Q: What does HSE06+BSE give for tetragonal NbSrNO<sub>2</sub> (P4mm) (lattice fixed to that of BaNbNO<sub>2</sub>)?
A: The binding energy E<sub>b</sub> of the lowest-energy direct exciton is 0.400 eV and the refractive index at 589 nm including excitonic effects is 2.297.

Task: estimate the G0W0+BSE result for orthorhombic copper(I) dicyanamide (Cmcm).
Answer: binding energy E<sub>b</sub> of the lowest-energy direct exciton 0.495 eV, excitation energy of the lowest-lying bright excitonic state 3.069 eV and refractive index at 589 nm including excitonic effects 2.449

Q: What does HSE06+BSE give for monoclinic strontium pyrophosphate (C2/m)?
A: The binding energy E<sub>b</sub> of the lowest-energy direct exciton is 0.990 eV, the excitation energy of the lowest-lying bright excitonic state is 6.006 eV and the refractive index at 589 nm including excitonic effects is 1.709.

Q: What does HSE06+BSE give for cubic GaLiAg<sub>2</sub>F<sub>6</sub> (Fm-3m)?
A: The binding energy E<sub>b</sub> of the lowest-energy direct exciton is 1.664 eV and the refractive index at 589 nm including excitonic effects is 1.686.